Compound; Space group; Case; Theory; Remark; Result
SrPd2InSi; P4/nmm, No. 129; -; GGA-PBEsol; -; "C33 132.3 GPa; C44 37.33 GPa; νH 0.354"
ordered W0.5Mo0.5; -; (111) thin film, roughly 7 angstroms thick; HSE; -; computed VBM–CBM gap 0.00 eV
K2TcCl6; -; (111) film, about 11 Å thick, with Cs for the outermost K; LDA; -; density of states N(E) averaged over approximately EF ± 0.2 eV 1.271 states/eV per atom
ordered RuGe0.25Si0.75; P4/mmm, No. 123; arsenic on the germanium site (As_Ge), substitution level 1/4; GGA-PBEsol; -; ΔE_sub 0.71 eV
Mn2PtGe; P4/mmm; Si substituting for Ge, 1 in 8; PET-OMat-S (machine-learned potential); -; ΔE_sub -0.48 eV
Hf6NiPd5Ga6; P-6, No. 174; closely spaced impurity pair; r²SCAN; -; "density of states N(E) averaged over approximately EF ± 0.4 eV 0.368 states/eV per atom; energy change ΔE on forming the pair from isolated defects -0.059 eV"
ZnInGa; -; (001) thin film, with a thickness of about 12 Å, orientation given in the ordered crystal's own axes; HSE; doubtful; density of states N(E) averaged over approximately EF ± 0.2 eV 0.319 states/eV per atom
TaMoS3Se; Cm, No. 8; two-dimensional (2D) nanosheet, 2L; r²SCAN+D3(BJ); doubtful; work function φ 5.93 eV
Y2ScAg3S6; P31m; -; r²SCAN; -; "transverse sound velocity vt of the polycrystalline aggregate 1.989 km/s; Debye temperature derived from elastic moduli 236.8 K"
Ge7Si4C; Cm, No. 8; neutral hydrogen at an interstitial site (H_i), 36-atom host supercell; HSE; -; density of states N(E) averaged over approximately EF ± 0.4 eV 0.086 states/eV per atom
Ba2AuGa3Ge4; P-4m2, No. 115; -; r²SCAN; -; density of states N(E) averaged over approximately EF ± 0.4 eV 0.315 states/eV per atom
PuOBr; P4/nmm; (100) surface, 8.1 Å film; HSE; doubtful; computed VBM–CBM gap 2.72 eV